DFT results

Calculations on FeF3 in R32 (transition: Néel) with r2SCAN linear response, Monte Carlo yield a linear-response Néel temperature T_N of 459 K. When FeF3 (VF3 type, R-3c) is measured, the Néel temperature is 362 K (canted antiferromagnet, onset of weak ferromagnetism, magnetic measurement).